La16OsO16Se3S8 (Cm)
functional: r2SCAN meta-GGA
elastic shear modulus: 34 GPa
Young's modulus: 89 GPa

MgHg3Se4 (P-43m)
functional: r2SCAN+rVV10
elastic shear modulus: 13 GPa
Young's modulus: 37 GPa

gamma''-NbNi3 (I4/mmm)
functional: r2SCAN meta-GGA
elastic shear modulus: 96 GPa
Young's modulus: 254 GPa

YCuGa (Pnma)
functional: r2SCAN meta-GGA
elastic shear modulus: 53 GPa
Young's modulus: 133 GPa